Compound; Space group; Case; Functional; Remark; Result; experiment
Ti3Fe2Pt; P4/mmm; -; LDA; -; theoretical band gap 0.00 eV; -
Rb2MoOCl5; I4mm; +1% biaxial strain in the (110) plane; r²SCAN; doubtful; mean electron effective mass 2.05 electron masses; -
Al2SiO5; Cmcm; -; PBEsol; -; "density 3.622 g/cm³; mean distance to the nearest neighbour 1.782 Å; lattice constant a 3.551 Å; lattice constant b 9.206 Å; lattice constant c 9.089 Å; mean distance from the Si site to its 6 nearest neighbours 1.805 Å"; Al2SiO5 (andalusite, Pnnm): density 3.14 g/cm³ (293 K)
In4Pd5Ni; C2/m; -; r²SCAN; -; volume 18.6 Å³ per atom; -
MoWSi3C5; R3m; under biaxial strain of -1.5% in the (0001) plane; MN15-L; -; density of states within about 0.2 eV of the Fermi level 0.319 states/eV per atom; -
ZrTi2Pd5; I4/mmm; -; r²SCAN; -; volume 16.1 Å³ per atom; -
CdHg2Te3; P-3m1; -; HSE06; -; density of states within about 0.2 eV of the Fermi level 0.442 states/eV per atom; -
InB4N2As3; R3m; -; PET-OMat-S (machine-learned potential); -; "elastic constant C11 161.8 GPa; elastic constant C12 117.7 GPa; elastic constant C13 -0.67 GPa; elastic constant C33 -4.65 GPa; elastic constant C44 2.42 GPa"; -
V2NbP; Cmcm; under biaxial strain of -1% in the (001) plane; optPBE-vdW; -; density of states within about 0.2 eV of the Fermi level 0.601 states/eV per atom; -
Zn3Cd2Mg3O8; Cm; pressurized to 12 GPa; r²SCAN; -; mean electron effective mass 0.29 electron masses; -
Mn3Pt3Hf2; Pmmm; -; PBEsol; -; theoretical band gap 0.00 eV; -
BaPdSn2; Cmcm; -; PET-MAD-S 1.6 (machine-learned potential); without LO-TO splitting; highest zone-center phonon frequency 166 cm⁻¹; -
NbCs3Se2Te2; Fmm2; -; TM; -; theoretical band gap 1.72 eV; -
Ti2YS4I; P4/mmm; under biaxial strain of -3% in the (001) plane; LDA; -; density of states within about 0.2 eV of the Fermi level 0.790 states/eV per atom; -
C17H10N5O8Se4; P-1; in the unit cell of C17H10N5O8S4; rVV10; -; hole mass (harmonic mean over directions) 1.959 m_e; -
GaZnTi2; P4/mmm; under biaxial strain of +1.2% in the (001) plane; r²SCAN; -; strain normal to the (001) plane -1.617 %; -